compound  case  functional  result
B-Lu co-doped wurtzite AlN with 8.33% B and 8.33% Lu on the cation sites  stress-free, one quasi-random Al40B4Lu4N48 cell  r²SCAN+rVV10  mean Born effective charge of Al (perpendicular to c) 2.57 e; mean Born effective charge of Al (along c) 2.74 e; mean Born effective charge of B (perpendicular to c) 2.40 e; mean Born effective charge of B (along c) 2.41 e; mean Born effective charge of Lu (perpendicular to c) 2.87 e; mean Born effective charge of Lu (along c) 2.98 e
Gd-doped wurtzite AlN with Gd on 33.3% of cation sites  (0001) film at +1% biaxial strain, one quasi-random Al32Gd16N48 cell  r²SCAN+rVV10  mean Born effective charge of Al (perpendicular to c) 2.65 e; mean Born effective charge of Al (along c) 2.75 e; mean Born effective charge of Gd (perpendicular to c) 3.19 e; mean Born effective charge of Gd (along c) 3.40 e; mean Born effective charge of N (perpendicular to c) -2.83 e; mean Born effective charge of N (along c) -2.96 e